Computed values

PBE+D3(BJ) gives hexagonal TaWS4 [P-6m2] a crystallographic density Dx of 7.544 g/cm³, an average nearest-neighbour interatomic distance of 2.436 Å, a cell length a of 3.228 Å, a lattice parameter c of 12.03 Å and a W-site bond length averaged over the 6 nearest neighbours of 2.422 Å.

PET-OMat-S (machine-learned potential) predicts that hexagonal Zr2AgC [P63/mmc] (remark: without LO-TO splitting) has a top zone-centre optical mode of 535 cm^-1.

HSE06@PBE predicts that rhombohedral Na2Li2OS [R3m] has a calculated bandgap of 3.35 eV.

MACE-MPA-0 (machine-learned potential) predicts that LaBi3O8 [Cm] has a lowest optical phonon frequency at Γ (imaginary shown as negative) of 31.23 cm^-1.

PBE predicts that tetragonal In2GaAlSb4 [P-4m2] has a GH of 22.81 GPa, a Young's modulus E in the Hill approximation of 57.77 GPa, a C11 of 74.83 GPa, a C12 of 18.32 GPa, a C13 of 30.40 GPa and a C33 of 62.35 GPa.

PBE gives Sr2ZrSnO6 [Pmm2] (remark: doubtful) a directional harmonic mean hole mass ⟨1/mh*⟩⁻¹ of 1.394 m₀.

rev-vdW-DF2 gives monoclinic Sn7ZnO8 [Cm] (+2% uniaxial strain along [100]) a directional harmonic mean hole mass ⟨1/mh*⟩⁻¹ of 2.376 m₀, a strain energy of 0.223 meV/atom and a σ (uniaxial, tension positive) of 0.353 GPa.

r²SCAN+D4 predicts that KCaF3 [Pm-3m] has an atomic volume of 17.3 A^3/atom.